L12 Rh3Ta, (111) surface plane, film thickness 6.7 Å / DFT (PBEsol) / calculated energy gap: 0.00 eV
CsLi2Sb (Pmmn, no. 59), (100) surface plane, film thickness 14.3 Å / r²SCAN+SOC / calculated energy gap: 1.38 eV
Ca2LaIr (Pnma), (100) surface, 3.8 Å film / DFT (PBEsol) / calculated energy gap: 0.00 eV
TaV5W6, (001)-oriented film, film thickness ~13 Å, {110}-oriented with respect to the parent cubic axes / HISS / calculated energy gap: 0.00 eV
B5P2AsSb2 (Imm2) / hybrid DFT (HSE06) / calculated energy gap: 1.16 eV
SrH4N2 (I41/amd), (110) surface, 5.8 Å film / rSCAN / calculated energy gap: 2.76 eV
AlCoGaHf2Ir2Ni (I2_12_12_1, no. 24) / DFT (r2SCAN) / calculated energy gap: 0.00 eV
IPdTe (P4_2/mmc, no. 131), (001) surface plane, film thickness 11.2 Å / WC / calculated energy gap: 0.00 eV
S2Sn (Fd-3m, no. 227) / vdW-DF-cx / calculated energy gap: 1.14 eV [measured: S2Sn (hexagonal, P-3m1): band gap = 2.3 eV]
Na2O3Ti, (001)-oriented film, about 8 Å thick, with silver in place of the outermost sodium / HSEsol / calculated energy gap: 3.85 eV
ordered Cd0.25Mg0.5Zn0.25S (C2, no. 5) / hybrid DFT (HSE06) / calculated energy gap: 3.57 eV
cubic CaF6Zr (Fm-3m, no. 225) / DFT (LDA) / calculated energy gap: 6.83 eV
CaPb2O2Cl2 (C2/m) / rVV10 / calculated energy gap: 2.29 eV
Mg2O8Sn3 (C2/m, no. 12) / HSE12s / calculated energy gap: 4.54 eV
CoIn2 (Fddd, no. 70), (100) surface plane, film thickness 3.9 Å / DFT (PBEsol) / calculated energy gap: 0.00 eV
RhZn2Al6 (P-62m), (10-10) surface, 6.1 Å film / HSE03 / calculated energy gap: 0.00 eV